## gas-phase silylation reaction Al(CH3)3 + Si2H6 → Al(SiH3)(CH3)2 + SiH3CH3
CCSD(T)//ωB97X-D3(BJ) results
remark: not checked against measurements
reaction enthalpy at 298 K: -0.1 kJ/mol

## the gas-phase reaction cyclo[CH(CH(CH3)2)CH2CH2CH(CH3)CH2CH2] → cyclo[CH(CH3)CH2CH2CHCH2CH2] + CH3CHCH3
PBE0-D3(BJ) results
remark: not checked against measurements
reaction enthalpy at 298 K: 324.9 kJ/mol
reaction entropy at 298 K and 1 bar: 220 J/(mol K)

## gas-phase reaction CH2CHCCH → CHCHCCH + H
rev-vdW-DF2//PBE0-D3(BJ) results
remark: not checked against measurements
reaction enthalpy at 298 K: 468.5 kJ/mol

## gas-phase reaction B(NEtMe)3 + HF → BF(NEtMe)2 + HNEtMe
ωB97M-V//PBE0-D3(BJ) results
remark: not checked against measurements
reaction enthalpy at 298 K: -64.1 kJ/mol
Gibbs energy of reaction at 298 K and 1 bar: -80 kJ/mol
Gibbs energy of reaction at 500 K and 1 bar: -91 kJ/mol
Gibbs energy of reaction at 700 K and 1 bar: -102 kJ/mol

## gas-phase reaction W(O)HCl3 → WOCl2 + HCl
ωB97M-V//PBE0-D3(BJ) results
remark: not checked against measurements; a ground state's spin is unsure
reaction enthalpy at 298 K: 138.6 kJ/mol
Gibbs energy of reaction at 298 K and 1 bar: 91 kJ/mol
Gibbs energy of reaction at 500 K and 1 bar: 59 kJ/mol
Gibbs energy of reaction at 700 K and 1 bar: 27 kJ/mol

## gas-phase reaction RhHCl2 → RhCl + HCl
PBE0-D3(BJ) results
remark: not checked against measurements; a ground state's spin is unsure; spin-orbit coupling is treated only roughly
reaction enthalpy at 298 K: 118.3 kJ/mol
reaction entropy at 298 K and 1 bar: 122 J/(mol K)

## gas-phase ligand exchange MoH2Cp2 + Al(CH3)2Cl → MoHCp2Cl + AlH(CH3)2
PBE0-D3(BJ)//ωB97X-D3(BJ) results
remark: not checked against measurements
reaction enthalpy at 298 K: 112.5 kJ/mol

## gas-phase reaction RuH2(PF3)4 + NH3 → RuH(NH2)(PF3)4 + H2
r²SCAN-D4//PBE0-D3(BJ) results
remark: not checked against measurements; a species has a lower, rearranged form
reaction enthalpy at 298 K: 174.2 kJ/mol

## the gas-phase ligand exchange MoOCl4 + Al(C2H5)3 → MoO(C2H5)Cl3 + Al(C2H5)2Cl
r²SCAN-D4//ωB97X-D3(BJ) results
remark: not checked against measurements
reaction enthalpy at 298 K: -95.3 kJ/mol

## gas-phase reaction Ru(hfac)2(CO)2 + NH3 → Ru(NH2)(hfac)(CO)2 + Hhfac, hfac: hexafluoroacetylacetonato
ωB97M-V//PBE0-D3(BJ) results
remark: not checked against measurements
reaction enthalpy at 298 K: 159.4 kJ/mol
Gibbs energy of reaction at 298 K and 1 bar: 139 kJ/mol
Gibbs energy of reaction at 500 K and 1 bar: 124 kJ/mol
Gibbs energy of reaction at 700 K and 1 bar: 108 kJ/mol

## gas-phase oxidative addition of SiH2Cl2 to PtCl2(CO)2 to form Pt(SiH2Cl)Cl3(CO)2
r²SCAN-D4//ωB97X-D3(BJ) results
remark: the same calculation in ωB97M-V missed its lab check on transition metals' reaction enthalpies
reaction enthalpy at 298 K: 134.2 kJ/mol

## the gas-phase reaction CH3CH(CH3)NCCHNC(CH3)CH3 → CH3C(CH3)NCHCNH + CH3CHCH2
CCSD(T)//PBE0-D3(BJ) results
remark: not checked against measurements
reaction enthalpy at 298 K: 86.6 kJ/mol

## gas-phase reaction CF2O → CFO + F
ωB97M-V//PBE0-D3(BJ) results
reaction enthalpy at 298 K: 511.7 kJ/mol

## gas-phase reaction AlH2(dmap) → AlH(dmap) + H, dmap: 1-dimethylamino-2-propoxide
CCSD(T)//PBE0-D3(BJ) results
remark: not checked against measurements
reaction enthalpy at 298 K: 371.7 kJ/mol

## gas-phase reaction cyclo[CH2CH2CH2CH2CH2CH2CHCH] → cyclo[CH2CH2CH2CHCH2CH2CHCH] + H
CCSD(T)//PBE0-D3(BJ) results
remark: not checked against measurements
reaction enthalpy at 298 K: 384.5 kJ/mol

## the gas-phase ligand exchange MoOCl3 + SiH(CH3)3 → MoH(O)Cl2 + SiCl(CH3)3
ωB97M-V//ωB97X-D3(BJ) results
remark: not checked against measurements
reaction enthalpy at 298 K: -35.0 kJ/mol
Gibbs energy of reaction at 100 °C and 1 bar: -34.5 kJ/mol
Gibbs energy of reaction at 200 °C and 1 bar: -34.9 kJ/mol
Gibbs energy of reaction at 300 °C and 1 bar: -35.4 kJ/mol
Gibbs energy of reaction at 400 °C and 1 bar: -36.1 kJ/mol

## the gas-phase reaction Ir(MeCp)(CO)2 + NH3 → Ir(NH2)(CO)2 + MeCpH
ωB97M(2)//PBE0-D3(BJ) results
remark: not checked against measurements
reaction enthalpy at 298 K: 179.9 kJ/mol

## gas-phase reaction AlH2I → AlHI + H
r²SCAN-D4//PBE0-D3(BJ) results
remark: not checked against measurements
reaction enthalpy at 298 K: 326.8 kJ/mol

## the gas-phase reaction InMe2(tBu) → InHMe2 + Me2C=CH2
r²SCAN-D4//PBE0-D3(BJ) results
remark: not checked against measurements
reaction enthalpy at 298 K: 69.5 kJ/mol

## gas-phase reaction ZrCp(NMe2)3 → ZrCpH(NMe2)2 + MeN=CH2
ωB97M-V//PBE0-D3(BJ) results
remark: not checked against measurements
reaction enthalpy at 298 K: 176.2 kJ/mol
Gibbs energy of reaction at 298 K and 1 bar: 126 kJ/mol
Gibbs energy of reaction at 500 K and 1 bar: 89 kJ/mol
Gibbs energy of reaction at 700 K and 1 bar: 53 kJ/mol

## the gas-phase reaction MoO2Cl2 → MoOCl2 + O
ωB97M-V//PBE0-D3(BJ) results
remark: not checked against measurements; unsure, as CCSD(T) disagrees
reaction enthalpy at 298 K: 561.7 kJ/mol

## gas-phase reaction CH3CHCHN(CH3)CH3 → CH3N(CH3)CHCHCH2 + H
CCSD(T)//PBE0-D3(BJ) results
remark: not checked against measurements
reaction enthalpy at 298 K: 355.0 kJ/mol

## gas-phase reaction NH3 → NH2 + H
r²SCAN+rVV10//PBE0-D3(BJ) results
remark: not checked against measurements
reaction enthalpy at 298 K: 430.2 kJ/mol

## gas-phase abstraction Si(CH3)3(N(CH3)2) + CH3 → Si(CH2)(CH3)2(N(CH3)2) + CH4
PW6B95-D3(BJ)//ωB97X-D3(BJ) results
reaction enthalpy at 298 K: -19.2 kJ/mol

## gas-phase reaction ZrEt(NMe2)3 → ZrH(NMe2)3 + C2H4
ωB97M(2)//PBE0-D3(BJ) results
remark: not checked against measurements
reaction enthalpy at 298 K: 113.3 kJ/mol

## gas-phase reaction Hf(N(CH3)2)4 → HfH(N(CH3)2)3 + CH3NCH2
optB88-vdW//PBE0-D3(BJ) results
remark: not checked against measurements
reaction enthalpy at 298 K: 182.1 kJ/mol

## gas-phase reaction Al(C2H5)2(acac) → Al(C2H5)(acac) + C2H5, acac: acetylacetonate
r²SCAN-D4//PBE0-D3(BJ) results
remark: not checked against measurements
reaction enthalpy at 298 K: 283.7 kJ/mol

## the gas-phase ligand exchange ZrCl4 + AlH(CH3)2 → ZrHCl3 + Al(CH3)2Cl
ωB97M-V//ωB97X-D3(BJ) results
remark: not checked against measurements
reaction enthalpy at 298 K: 22.3 kJ/mol
Gibbs energy of reaction at 100 °C and 1 bar: 16.9 kJ/mol
Gibbs energy of reaction at 200 °C and 1 bar: 15.2 kJ/mol
Gibbs energy of reaction at 300 °C and 1 bar: 13.5 kJ/mol
Gibbs energy of reaction at 400 °C and 1 bar: 11.8 kJ/mol

## gas-phase reaction InH2(iBu) → InH + isobutane
CCSD(T)//PBE0-D3(BJ) results
remark: not checked against measurements
reaction enthalpy at 298 K: -32.7 kJ/mol

## the gas-phase reaction TiHI3 → TiI2 + HI
ωB97M(2)//PBE0-D3(BJ) results
remark: not checked against measurements
reaction enthalpy at 298 K: 210.1 kJ/mol

## gas-phase reaction Al(CH3CH(CH2)CH3)Br2 → Al(CH3CH(CH2)CH3)Br + Br
CCSD(T)//PBE0-D3(BJ) results
remark: not checked against measurements
reaction enthalpy at 298 K: 425.4 kJ/mol

## gas-phase reaction Sr(NMe2)2 → SrH(NMe2) + MeN=CH2
ωB97M(2)//PBE0-D3(BJ) results
remark: not checked against measurements
reaction enthalpy at 298 K: 161.3 kJ/mol